First-principles data

* Na3Y3(BO3)4 in P6_3mc, hexagonal: DFT-r2SCAN basal-plane hole effective mass 1.8 mₑ, effective mass of holes in the c direction 4.0 mₑ
* SrUVO6 in P312, trigonal: r2SCAN+U basal-plane hole effective mass 22 mₑ, effective mass of holes in the c direction 5.7 mₑ
* YSbI6 in C2, monoclinic: r2SCAN+rVV10 effective hole mass along a direction tilted 5° from the normal to the b–c plane 0.81 mₑ, hole effective mass at 5 degrees from the crystallographic c direction 1.5 mₑ, effective mass of holes in the b direction 1.9 mₑ
* CuTe2I in P21/c: r2SCAN+rVV10 effective mass of holes in the b direction 1.1 mₑ, hole eff. mass (15° from [101]) 1.6 mₑ, hole eff. mass (9° from [10−1]) 2.1 mₑ